Computed values

Q: What does DD-RSH-CAM give for Auᵢ in 1T-HfS₂ (No. 164)?
A: The minimum Au–S interatomic distance in charge state +3 is 2.42 Å, the minimum Au–S interatomic distance in charge state +2 is 2.51 Å and the minimum Au–S interatomic distance in charge state +1 is 2.61 Å.

Task: estimate the DFT-HSE06 result for Au_Ge in triclinic ordered GeSe₀.₇₅S₀.₂₅ (No. 2) (ordered alloy, Wyckoff 2i, site coordination 1 S + 2 Se, d_avg = 2.53 Å) (remark: this charge state isn't settled).
Answer: minimum Au–S interatomic distance in charge state +1 2.35 Å and off-centre displacement of the Au atom at charge +1 0.86 Å